Computed values

Formula	Symmetry	Method	Remark	Enthalpy of formation [eV atom⁻¹]
monoclinic Mg2SSe	Cm, no. 8	SCAN	doubtful: it includes the strain energy of another functional's geometry	-1.56
ScBN2	P-6m2	TPSS	doubtful: it includes the strain energy of another functional's geometry	0.14
orthorhombic ZnGeN2	Pna21	PBEsol	-	-0.50
orthorhombic MnZn3SeTe3	Amm2, no. 38	PBEsol	-	-0.33